tetragonal BaMoO4 by BLYP+U (remark: doubtful) => hole eff. mass (directional harmonic avg.) 3.513 m₀
tetragonal Al2Te3 [I4_1md, No. 109] by mBJ => hole eff. mass (directional harmonic avg.) 0.534 m₀
BiNbO4 [Cmc21] by GGA-PBEsol => hole eff. mass (directional harmonic avg.) 1.442 m₀, median photon energy hν for optical transitions 5.486 eV
In2GaAlSb4 [Cm] by r²SCAN (remark: doubtful: the gap is so narrow that the bands may be inverted) => hole eff. mass (directional harmonic avg.) 0.068 m₀
trigonal YAgTe2 [P-3m1, No. 164] by DFT-LDA => hole eff. mass (directional harmonic avg.) 0.215 m₀
CsRhS2 [R-3m] by HSE => hole eff. mass (directional harmonic avg.) 0.946 m₀
rhombohedral SnGeSTe [R3m, No. 160] by r²SCAN (remark: doubtful) => hole eff. mass (directional harmonic avg.) 0.307 m₀
chalcopyrite ZnSiAs2 [I-42d] by HLE17 => hole eff. mass (directional harmonic avg.) 0.203 m₀
trigonal Cs2Al2BiAsH2 [P3m1, No. 156], superlattice with a 1 + 1 repeat by HISS => hole eff. mass (directional harmonic avg.) 0.198 m₀
monoclinic Ga2Bi2SeS [P2/m, No. 10], superlattice with a 2 + 2 repeat by r²SCAN+D3(BJ) => hole eff. mass (directional harmonic avg.) 0.210 m₀
tetragonal SnS2 [I-42d, No. 122] by r²SCAN => hole eff. mass (directional harmonic avg.) 0.697 m₀
trigonal BaMgPH [P3m1, No. 156] by HSE => hole eff. mass (directional harmonic avg.) 0.589 m₀
monoclinic Ga4Se3STe2 [Cm, No. 8] by r²SCAN => hole eff. mass (directional harmonic avg.) 0.502 m₀
tetragonal Rb2AgAuC4 [P-4m2, No. 115], superlattice with a 2 + 2 repeat by HSE => hole eff. mass (directional harmonic avg.) 0.857 m₀
tetragonal Mg2GeSiN4 [I-4, No. 82] by r²SCAN (remark: doubtful) => hole eff. mass (directional harmonic avg.) 1.403 m₀
trigonal GdInO3 [P3m1, No. 156], superlattice with a 1 + 1 repeat by PBEsol+SOC (remark: doubtful) => hole eff. mass (directional harmonic avg.) 0.954 m₀
tetragonal Zn2SeS [P-4m2, No. 115], superlattice with a 2 + 2 repeat by r²SCAN+D3(BJ) => hole eff. mass (directional harmonic avg.) 0.365 m₀
rhombohedral Pb2Cd2S3Se [R3m, No. 160] by GGA-PBEsol => hole eff. mass (directional harmonic avg.) 0.460 m₀
Ca2Mg4Se3S3 [P2/m], 1 + 1 superlattice by GGA-PBEsol => hole eff. mass (directional harmonic avg.) 0.429 m₀
Tl2K2SeS [Pmc21], 1 + 1 superlattice by DFT-LDA => hole eff. mass (directional harmonic avg.) 1.420 m₀
monoclinic SnPtSSe3 [Cm, No. 8] by r²SCAN+D3(BJ) => hole eff. mass (directional harmonic avg.) 0.395 m₀
monoclinic Mg3ZnSeSTe2 [Pm, No. 6], superlattice with a 2 + 2 repeat by DFT-LDA => hole eff. mass (directional harmonic avg.) 0.472 m₀
rhombohedral CdHgC2N4 [R-3m, No. 166], superlattice with a 1 + 1 repeat by DFT-LDA (remark: doubtful) => hole eff. mass (directional harmonic avg.) 0.736 m₀
monoclinic Ca2MoWO8 [P2/c, No. 13], superlattice with a 2 + 2 repeat by MVS => hole eff. mass (directional harmonic avg.) 2.196 m₀
O1-NiO2 by rVV10 (remark: doubtful) => hole eff. mass (directional harmonic avg.) 3.308 m₀
monoclinic LaAlTe2 [Pm, No. 6] by r²SCAN => hole eff. mass (directional harmonic avg.) 0.176 m₀, shear modulus (VRH average) 32.94 GPa, aggregate Young's modulus Y (VRH) 81.16 GPa, Poisson's ratio (Hill) 0.232, polycrystalline P-wave velocity 4.007 km/s, transverse wave speed cT in a polycrystalline solid 2.367 km/s
orthorhombic CaPb2Se3 [Immm, No. 71] by TASK => hole eff. mass (directional harmonic avg.) 0.283 m₀
monoclinic TlRbLi2TeSe [Pm, No. 6], superlattice with a 4 + 4 repeat by GGA-PBEsol => hole eff. mass (directional harmonic avg.) 0.590 m₀
Ca2CdZnSe2S2 [Pmm2], 1 + 1 superlattice by GGA-PBEsol (remark: doubtful) => hole eff. mass (directional harmonic avg.) 1.767 m₀
trigonal Ga4TeSeS2 [P3m1, No. 156], superlattice with a 3 + 3 repeat by GLLB-SC => hole eff. mass (directional harmonic avg.) 0.282 m₀
LiBa2CuO4 [P4/mmm] by r²SCAN (remark: doubtful) => hole eff. mass (directional harmonic avg.) 1.163 m₀
monoclinic Ca2LaScCu2Se6 [Pm, No. 6], superlattice with a 1 + 1 repeat by SG4 (remark: doubtful) => hole eff. mass (directional harmonic avg.) 0.804 m₀